DFT results

HSE06 on r2SCAN geometries gives a Ga atom (bonded to 4 O; 3.18 Å from the defect) at interstitial H (charge -1; as a hydroxyl; nearest metals Zn at 2.5 Å, Zn at 2.5 Å, Zn at 2.6 Å, Zn at 2.8 Å and Zn at 3.0 Å) in In-Ga-Zn oxide (amorphous, 1:3:6 metal atomic ratio) (remark: such values missed their lab check; a learned potential made the glass; it may ionize in a larger cell; metals trap two of the electrons, and in HSE06 such forms are almost never as stable as charge +1) a quadrupole coupling C_Q of ⁷¹Ga of 13.1 MHz.
HSE06 on r2SCAN geometries gives a Ga atom (bonded to 4 O; 3.40 Å from the defect) at an O vacancy holding one H (charge -1; as H on metal; the missing O was bonded to 2 In and 2 Zn; nearest metals In at 1.7 Å, Zn at 1.8 Å, In at 2.1 Å, Zn at 2.3 Å and Ga at 3.4 Å) in low-density a-InGaZnO4 (ρ = 5.24 g/cm³) (remark: such values missed their lab check; a learned potential made the glass; it may ionize in a larger cell; metals trap two of the electrons, and in HSE06 such forms are almost never as stable as charge +1) a quadrupole coupling C_Q of ⁷¹Ga of 24.8 MHz.
LAK on r2SCAN geometries gives a Ga atom (bonded to 4 O; 3.99 Å from the defect) at an O vacancy holding two H (charge 0; as two H on metals; the missing O was bonded to 1 In, 1 Ga and 2 Zn; nearest metals Zn at 1.7 Å, Ga at 1.9 Å, Zn at 2.3 Å, In at 2.4 Å and Zn at 3.5 Å) in In-Ga-Zn oxide (amorphous, 1:3:2 metal atomic ratio) (remark: such values missed their lab check; a learned potential made the glass) a quadrupole coupling C_Q of ⁷¹Ga of 18.8 MHz.
r2SCAN meta-GGA predicts that a Ga atom (bonded to 5 O; 3.93 Å from the defect) at an O vacancy holding two H (charge 0; as two H on metals; the missing O was bonded to 3 Ga; nearest metals Ga at 1.6 Å, Ga at 2.0 Å, Ga at 2.1 Å, Ga at 3.5 Å and Ga at 3.5 Å) in amorphous Ga-Zn mixed oxide with a molar Ga-to-Zn ratio of 5:1 (remark: such values missed their lab check; a learned potential made the glass; the sign means little, as η is near 1) has a quadrupole coupling C_Q of ⁷¹Ga of -15.1 MHz and a field-gradient asymmetry η of 0.96.
HSE06 on r2SCAN geometries predicts that a Ga atom (bonded to 5 O; to 4 O without the defect; 2.50 Å from the defect) at interstitial H (charge -1; as a hydroxyl; nearest metals Zn at 2.5 Å, Ga at 2.5 Å, In at 2.8 Å, Zn at 2.8 Å and In at 3.0 Å) in In-Ga-Zn oxide (amorphous, 2:2:1 metal atomic ratio) (remark: such values missed their lab check; a learned potential made the glass; metals trap two of the electrons, and in HSE06 such forms are almost never as stable as charge +1; the sign means little, as η is near 1) has a quadrupole coupling C_Q of ⁷¹Ga of 11.5 MHz.
HSE06 on r2SCAN geometries predicts that a Ga atom (bonded to 4 O at 1.83 to 1.92 Å) in amorphous Ga-Zn mixed oxide with a molar Ga-to-Zn ratio of 2:1 (quenched structure 2, no defects) (remark: such values missed their lab check; a learned potential made the glass) has a quadrupole coupling C_Q of ⁷¹Ga of 34.6 MHz.
LAK on r2SCAN geometries predicts that a Ga atom (bonded to 4 O; 2.39 Å from the defect) at interstitial H (charge -1; as a hydroxyl; nearest metals Ga at 2.3 Å, Ga at 2.4 Å, Zn at 2.6 Å, Zn at 2.6 Å and Zn at 2.6 Å) in In-Ga-Zn oxide (amorphous, 2:1:1 metal atomic ratio) (remark: such values missed their lab check; a learned potential made the glass; it may ionize in a larger cell; metals trap two of the electrons, and in HSE06 such forms are almost never as stable as charge +1) has a quadrupole coupling C_Q of ⁷¹Ga of 27.4 MHz.
LAK on r2SCAN geometries predicts that a Ga atom (bonded to 4 O; to 5 O without the defect; 2.57 Å from the defect) at an O vacancy holding two H (charge +2; as one H on metal and a hydroxyl; the missing O was bonded to 1 In and 2 Ga; nearest metals In at 2.0 Å, Ga at 2.2 Å, Ga at 2.2 Å, Ga at 3.2 Å and In at 3.3 Å) in amorphous In-Ga mixed oxide with a molar In-to-Ga ratio of 1:1 (remark: such values missed their lab check; a learned potential made the glass; the structure isn't a minimum in HSE06) has a quadrupole coupling C_Q of ⁷¹Ga of 27.7 MHz.
r2SCAN meta-GGA predicts that a Ga atom (neighbours O at 1.89, 1.91, 2.04, 2.05 and 2.09 Å; nearest metal Ga at 3.02 Å; 3.66 Å from the defect) at interstitial H (charge +1; as a hydroxyl; nearest metals Ga at 2.4 Å, In at 2.5 Å, Ga at 2.6 Å, In at 2.7 Å and Ga at 2.8 Å) in amorphous In-Ga mixed oxide with a molar In-to-Ga ratio of 1:2 (remark: such values missed their lab check; a learned potential made the glass) has a quadrupole coupling C_Q of ⁷¹Ga of 26.1 MHz and a field-gradient asymmetry η of 0.24.
LAK on r2SCAN geometries gives a Ga atom (bonded to 4 O; 2.95 Å from the defect) at interstitial H (charge -1; as a hydroxyl; nearest metals Ga at 2.6 Å, Ga at 2.6 Å, Ga at 2.8 Å, Ga at 2.9 Å and Ga at 3.1 Å) in amorphous-phase Ga2O3 (remark: such values missed their lab check; a learned potential made the glass; metals trap two of the electrons, and in HSE06 such forms are almost never as stable as charge +1; includes a lasting rearrangement of the glass; the sign means little, as η is near 1) a quadrupole coupling C_Q of ⁷¹Ga of -23.3 MHz.
r2SCAN meta-GGA predicts that a Ga atom (bonded to 4 O and 1 H; to 5 O without the defect; 1.92 Å from the defect) at interstitial H (charge -1; as H on metal; nearest metals Ga at 1.5 Å, Ga at 1.9 Å, Ga at 3.1 Å, Ga at 3.6 Å and In at 3.8 Å) in In-Ga-Zn oxide (amorphous, 2:3:1 metal atomic ratio) (remark: such values missed their lab check; a learned potential made the glass; usually not the lowest form at this charge; includes a lasting rearrangement of the glass) has a quadrupole coupling C_Q of ⁷¹Ga of -26.2 MHz and a field-gradient asymmetry η of 0.18.
HSE06 on r2SCAN geometries predicts that a Ga atom (bonded to 4 O; 3.26 Å from the defect) at an O vacancy (charge +2; the missing O was bonded to 2 In, 1 Ga and 1 Zn; nearest metals Zn at 2.0 Å, In at 2.2 Å, Ga at 2.3 Å, In at 2.6 Å and Zn at 3.1 Å) in In-Ga-Zn oxide (amorphous, 4:2:3 metal atomic ratio) (remark: such values missed their lab check; a learned potential made the glass) has a quadrupole coupling C_Q of ⁷¹Ga of 21.3 MHz.
HSE06 on r2SCAN geometries predicts that a Ga atom (bonded to 5 O; 3.98 Å from the defect) at interstitial H (charge +1; as a hydroxyl; nearest metals In at 2.4 Å, In at 2.6 Å, Ga at 2.6 Å, Ga at 2.6 Å and Zn at 2.7 Å) in In-Ga-Zn oxide (amorphous, 3:2:1 metal atomic ratio) (remark: such values missed their lab check; a learned potential made the glass) has a quadrupole coupling C_Q of ⁷¹Ga of 21.5 MHz.
LAK on r2SCAN geometries predicts that a Ga atom (bonded to 4 O; 2.59 Å from the defect) at interstitial H (charge -1; as a hydroxyl; nearest metals Ga at 2.4 Å, Ga at 2.6 Å, Zn at 2.6 Å, In at 2.7 Å and In at 2.8 Å) in In-Ga-Zn oxide (amorphous, 5:1:3 metal atomic ratio) (remark: such values missed their lab check; a learned potential made the glass; it may ionize in a larger cell; metals trap two of the electrons, and in HSE06 such forms are almost never as stable as charge +1; includes a lasting rearrangement of the glass) has a quadrupole coupling C_Q of ⁷¹Ga of 15.1 MHz.
r2SCAN meta-GGA gives a Ga atom (bonded to 5 O at 1.84 to 2.03 Å) in In-Ga-Zn oxide (amorphous, 1:4:1 metal atomic ratio) (quenched structure 1, no defects) (remark: such values missed their lab check; a learned potential made the glass) a quadrupole coupling C_Q of ⁷¹Ga of -20.5 MHz and a field-gradient asymmetry η of 0.28.
r2SCAN meta-GGA gives a Ga atom (bonded to 4 O; 3.33 Å from the defect) at an O vacancy (charge +2; the missing O was bonded to 4 In; nearest metals In at 2.0 Å, In at 2.3 Å, In at 2.4 Å, In at 2.4 Å and Ga at 3.3 Å) in In-Ga-Zn oxide (amorphous, 3:1:2 metal atomic ratio) (remark: such values missed their lab check; a learned potential made the glass; includes a lasting rearrangement of the glass) a quadrupole coupling C_Q of ⁷¹Ga of 15.3 MHz and a field-gradient asymmetry η of 0.66.
r2SCAN meta-GGA predicts that a Ga atom (bonded to 4 O; to 5 O without the defect; 2.44 Å from the defect) at an O vacancy holding one H (charge +1; as H on metal; the missing O was bonded to 1 In and 2 Ga; nearest metals Ga at 1.7 Å, In at 2.2 Å, Ga at 2.4 Å, Ga at 2.7 Å and Ga at 3.5 Å) in amorphous In-Ga mixed oxide with a molar In-to-Ga ratio of 3:1 (remark: such values missed their lab check; a learned potential made the glass) has a quadrupole coupling C_Q of ⁷¹Ga of -20.0 MHz and a field-gradient asymmetry η of 0.80.